1. CuAg₃In₂ in P2/m, #10: r²SCAN density of states within about 0.2 eV of the Fermi energy 0.291 states/eV per atom, Drude plasma energy ħω_p averaged over directions 8.219 eV, ρ0λ averaged over transport directions 9.567 10⁻¹⁶ Ω m²
2. YLiSTe in R3̄m, #166: HSE ΔHf -1.77 eV/atom